Simulation summary

Q: What does r2SCAN+rVV10 give for Al7Cr3Te14 (P-3) (remark: the magnetic order is undecided)?
A: The largest atomic magnetic moment is 3.55 μ_B, the magnetization is 0.18 T, the magnitude of the spin polarisation of the Fermi-level density of states is 100 % and the energy by which FM order is favored over the best competing order is 0.0 meV per magnetic atom.